DFT results

crystal; space group; theory; remark; highest optical phonon frequency at Γ [cm⁻¹]
AgScO2; #141; MACE-MPA-0+D3(BJ) (machine-learned potential); without LO-TO splitting; 448